DFT results

Task: estimate the PBEsol ΔSCF on r2SCAN+rVV10 geometries result for a Si atom (bonded to 2 F, and to O of the surface) of intact adsorbed SiF2 on trimethylsilylated α-cristobalite SiO$_2$(101) (2.4 OSiMe3/nm², 2.4 OH/nm²) (coverage 0.61 per nm²) (remark: not checked against measurements; one of several forms of this termination; at best metastable, as a reacted form is lower).
Answer: Si 2p3/2 XPS peak shift in binding energy, referenced to Si with 2 bonded F neighbours in SiF$_2$ vapour -2.79 eV

Task: estimate the HSE06 ΔSCF on r2SCAN+rVV10 geometries result for a Si atom (in SiH3; bonded to 3 H, and to Si of the surface) of reacted Si2H6 (split into SiH3 (on Si) and ClH3Si (with Cl from the slab, with no bond to the surface)) on Si(111) with a full monolayer of Cl, one bound to each top Si atom (coverage 0.87 per nm²) (remark: not checked against measurements; other products may be lower).
Answer: Si 2p3/2 core-level shift (CLS) from the line of Si with bonds to 3 H and to Si in gas-phase Si$_2$H$_6$ -1.35 eV

Q: What does RPBE ΔSCF on r2SCAN+rVV10 geometries give for a Si atom (in C4H12N2Si; bonded to 2 N, and to O and Ir of the surface) of reacted SiH2(NMe2)2 (split into C4H12N2Si (on Ir and O), H (on O) and H (on Ir)) on Ir(111) surface with a 1/4 ML (2×2) oxygen overlayer in fcc hollow sites (coverage 0.98 per nm²) (remark: not checked against measurements; other products may be lower)?
A: The core-level Si 2p3/2 binding-energy shift (relative to Si bonded to 2 H and 2 N in gaseous SiH2(NMe2)2, after adding the adsorbate-free surface's work function) is 0.03 eV.

Task: estimate the HSE06 ΔSCF on r2SCAN+rVV10 geometries result for a Si atom (in C4H13N2Si; bonded to H and 2 N, and to O of the surface) of the adsorbed product of the step O-H* + SiH(NMe2)3 → O-SiH(NMe2)2* + HNMe2 on Ge(100)-(2×1), with one OH and one H on each dimer, and every OH on the same side of the row (coverage 0.78 per nm²) (remark: not checked against measurements; the product may have lower forms).
Answer: ΔE$_B$(Si 2p3/2) vs. gas-phase SiH(NMe2)3 Si bonded to H and 3 N -0.43 eV

Task: estimate the HSE06 ΔSCF on r2SCAN+rVV10 geometries result for a Si atom (bonded to 2 N and 2 C) of intact adsorbed SiMe2(NMe2)2 on C-type (bixbyite) In$_2$O$_3$(111) without adsorbates (coverage 0.56 per nm²) (remark: not checked against measurements).
Answer: ΔBE(Si 2p3/2) relative to Si bound to 2 N and 2 C in BDMADMS vapor 1.15 eV

Task: estimate the PBEsol ΔSCF on r2SCAN+rVV10 geometries result for a Si atom (in SiH3; bonded to 3 H, and to As of the surface) of the adsorbed product of the step SiH3(NiPr2) → SiH3* + NiPr2* on clean GaAs(110) (coverage 0.74 per nm²) (remark: not checked against measurements; the product may have lower forms).
Answer: Si 2p3/2 core-level shift (CLS) referenced to Si coordinated by 3 H and N in gas-phase SiH$_3$(NiPr$_2$) -1.04 eV

Task: estimate the PBEsol ΔSCF on r2SCAN+rVV10 geometries result for a Si atom (bonded to 3 H and N, and to O of the surface) of intact adsorbed SiH3(NiPr2) on clean monoclinic ZrO$_2$(-111) slab (coverage 0.75 per nm²) (remark: not checked against measurements).
Answer: Si 2p3/2 core-level shift (CLS) referenced to Si coordinated by 3 H and N in gas-phase SiH$_3$(NiPr$_2$) -0.59 eV

Q: What does HSE06 ΔSCF on r2SCAN+rVV10 geometries give for a Si atom (bonded to 3 Cl and Si, and to Ge of the surface) of intact adsorbed Si2Cl6 on bare Si$_{0.5}$Ge$_{0.5}$(100) in the p(2×2) buckled-dimer reconstruction (coverage 0.82 per nm²) (remark: not checked against measurements; one random arrangement of the alloy; at best metastable, as a reacted form is lower)?
A: The Si 2p3/2 core-level shift (CLS) from the line of Si with bonds to 3 Cl and to Si in gas-phase Si$_2$Cl$_6$ is -2.50 eV.